Within HSE06, P$_{N}$ in 2H-AlN (N↑ − N↓ equivalent to 0 μB at q = +4 and 1 μB at q = +3) (remark: it has rearranged away from the named sites; the same atoms are lower as another defect; a lower electronic state was found; an unsure charge correction; such energies were too low in their lab check) is found to have a vertical emission energy for radiative capture of an electron by the defect in charge state +4 of 2.89 eV and a vertical optical ionization energy, hole to the valence band, initial charge state +4 of 2.70 eV.
Within HSE06, Al$_{Hf}$ in o-HfO$_{2}$ (#29) (N↑ − N↓ equivalent to 2 μB at q = +1 and 1 μB at q = 0) (remark: the same atoms are lower as another defect; such energies were too low in their lab check) is found to have a vertical emission energy for radiative capture of an electron by the defect in charge state +1 of 4.28 eV and a vertical optical ionization energy, hole to the valence band, initial charge state +1 of 1.81 eV.
A Ta$_{Hf}$-H$_{i}$ pair in hafnium zirconium oxide (HfZrO$_{4}$) (#7) (N↑ − N↓ equivalent to 0 μB at q = -2 and 1 μB at q = -3) was studied in DD-r2SCAN (remark: such values missed their lab check), where its vertical emission energy for radiative capture of an electron by the defect in charge state -2 equals 0.07 eV and its E$_{abs}$ for electron photoemission to the conduction band from q = -3 (vertical) equals 1.65 eV.
Within HISS, Nb$_{Zr}$ in monoclinic ZrO$_{2}$ (N↑ − N↓ equivalent to 1 μB at q = 0 and 2 μB at q = -1) (remark: such values missed their lab check) is found to have a vertical emission energy for radiative capture of an electron by the defect in charge state 0 of 0.17 eV and an E$_{abs}$ for electron photoemission to the conduction band from q = -1 (vertical) of 2.15 eV.
Within DD-r2SCAN, Na$_{Ga}$ in zinc blende GaAs (N↑ − N↓ equivalent to 1 μB at q = -1 and 0 μB at q = -2) (remark: such values missed their lab check) is found to have a vertical emission energy for radiative capture of an electron by the defect in charge state -1 of 0.59 eV and a vertical optical ionization energy, hole to the valence band, initial charge state -1 of 0.76 eV.
Within DD-r2SCAN, Mn$_{Mg}$ in rock salt MgO (N↑ − N↓ equivalent to 4 μB at q = +1 and 5 μB at q = 0) (remark: such values missed their lab check) is found to have a vertical emission energy for radiative capture of an electron by the defect in charge state +1 of 3.31 eV, an E$_{abs}$ for electron photoemission to the conduction band from q = 0 (vertical) of 6.95 eV, a vertical emission energy for recombination of a valence band hole with the defect in charge state 0 of 1.67 eV and a vertical optical ionization energy, hole to the valence band, initial charge state +1 of 5.32 eV.
Within HISS, F$_{O}$ in cubic Y$_{2}$O$_{3}$ (total spin moment of 1 μB in the 0 charge state and 0 μB in the -1 charge state, with a metastable structure in the 0 charge state) (remark: it has rearranged away from the named sites; the host also self-traps holes; such values missed their lab check) is found to have a vertical emission energy for recombination of a valence band hole with the defect in charge state -1 of 4.46 eV and a vertical optical ionization energy, hole to the valence band, initial charge state 0 of 6.19 eV.
Within DD-r2SCAN, a V$_{Si}$-O$_{i}$ pair in 4H-SiC (at a hexagonal (h) Si lattice site, total spin moment 0 μB in the 0 charge state and 1 μB in the -1 charge state) (remark: the same atoms are lower as another defect; the spin is unsure; may be a broken-symmetry spin state; such values missed their lab check) is found to have a vertical emission energy for radiative capture of an electron by the defect in charge state 0 of 0.87 eV, an E$_{abs}$ for electron photoemission to the conduction band from q = -1 (vertical) of 1.87 eV, a vertical emission energy for recombination of a valence band hole with the defect in charge state -1 of 1.63 eV and a vertical optical ionization energy, hole to the valence band, initial charge state 0 of 2.63 eV.
Within DD-r2SCAN, Au$_{Zn}$ in zinc blende ZnS (#216) (N↑ − N↓ equivalent to 2 μB at q = +1 and 1 μB at q = 0) (remark: such values missed their lab check) is found to have a vertical emission energy for radiative capture of an electron by the defect in charge state +1 of 3.22 eV, an E$_{abs}$ for electron photoemission to the conduction band from q = 0 (vertical) of 3.75 eV, a vertical emission energy for recombination of a valence band hole with the defect in charge state 0 of 0.19 eV and a vertical optical ionization energy, hole to the valence band, initial charge state +1 of 0.71 eV.
Within r2SCAN, a vacancy of Ga next to interstitial H in β-Ga2O3 (C2/m) (on the Ga site with 4 O neighbours at a mean 1.84 Å, net spin 1 μB at charge -1 and 0 μB at charge -2, in a metastable form at charge -2) (remark: such energies were too low in their lab check) is found to have a vertical emission energy for radiative capture of an electron by the defect in charge state -1 of 0.49 eV and an E$_{abs}$ for electron photoemission to the conduction band from q = -2 (vertical) of 2.55 eV.
Within r2SCAN, Ag$_{Al}$ in sapphire (Al$_{2}$O$_{3}$) (N↑ − N↓ equivalent to 2 μB at q = 0 and 1 μB at q = -1) (remark: such energies were too low in their lab check) is found to have a vertical emission energy for radiative capture of an electron by the defect in charge state 0 of 3.62 eV, an E$_{abs}$ for electron photoemission to the conduction band from q = -1 (vertical) of 5.79 eV, a vertical emission energy for recombination of a valence band hole with the defect in charge state -1 of 1.36 eV and a vertical optical ionization energy, hole to the valence band, initial charge state 0 of 3.53 eV.
Mn$_{Ti}$ in anatase TiO$_{2}$ (#141) (N↑ − N↓ equivalent to 4 μB at q = -1 and 5 μB at q = -2) was studied in HSE06 (remark: the host also self-traps holes; such energies were too low in their lab check), where its vertical emission energy for recombination of a valence band hole with the defect in charge state -2 equals 1.88 eV.
Within HSE06, Ge$_{La}$ in hexagonal La$_{2}$O$_{3}$ (#164) (total spin moment of 1 μB in the 0 charge state and 0 μB in the -1 charge state, with a metastable structure in the -1 charge state) (remark: one charge is never the lowest (negative U); the host also self-traps holes; such energies were too low in their lab check) is found to have a vertical emission energy for recombination of a valence band hole with the defect in charge state -1 of 1.14 eV and a vertical optical ionization energy, hole to the valence band, initial charge state 0 of 4.62 eV.
Within HISS, a P$_{Si}$-H$_{i}$ pair in α-quartz SiO$_{2}$ (#154) (total spin moment of 1 μB in the -1 charge state and 0 μB in the -2 charge state, with a metastable structure in the -1 charge state) (remark: one charge is never the lowest (negative U); the pair isn't bound at some charges; such values missed their lab check) is found to have a vertical emission energy for radiative capture of an electron by the defect in charge state -1 of 1.37 eV, an E$_{abs}$ for electron photoemission to the conduction band from q = -2 (vertical) of 5.06 eV, a vertical emission energy for recombination of a valence band hole with the defect in charge state -2 of 3.92 eV and a vertical optical ionization energy, hole to the valence band, initial charge state -1 of 7.60 eV.
Within DD-r2SCAN, a Bi$_{Si}$-Se$_{Si}$ pair in Si-I (N↑ − N↓ equivalent to 0 μB at q = +1 and 1 μB at q = 0) (remark: it has rearranged away from the named sites; such values missed their lab check) is found to have a vertical emission energy for radiative capture of an electron by the defect in charge state +1 of 0.17 eV, an E$_{abs}$ for electron photoemission to the conduction band from q = 0 (vertical) of 0.27 eV, a vertical emission energy for recombination of a valence band hole with the defect in charge state 0 of 0.88 eV and a vertical optical ionization energy, hole to the valence band, initial charge state +1 of 0.98 eV.
Within r2SCAN, a Fe$_{Ga}$-H$_{i}$ pair in hexagonal GaN (total spin moment of 5 μB in the +1 charge state and 4 μB in the 0 charge state, with a metastable structure in the +1 charge state) (remark: such energies were too low in their lab check) is found to have a vertical emission energy for radiative capture of an electron by the defect in charge state +1 of 0.41 eV, an E$_{abs}$ for electron photoemission to the conduction band from q = 0 (vertical) of 2.21 eV, a vertical emission energy for recombination of a valence band hole with the defect in charge state 0 of 0.15 eV and a vertical optical ionization energy, hole to the valence band, initial charge state +1 of 1.96 eV.